Computed values

According to r2SCAN+D3(BJ), HfPtVS6 in P312 has a net moment of 0.11 μB per atom.
According to vdW-DF-C09, triclinic FeGe2F6 in P-1 (-2% biaxial strain in the (001) plane) has a net moment of 0.44 μB per atom.
At the HSE06 level, CoNi2Al in P4/mmm shows a net moment of 0.57 μB per atom.
At the r2SCAN+rVV10 level, tetragonal LaCrCl2F4 in I4/mmm (spins ferromagnetic) shows a net moment of 0.38 μB per atom.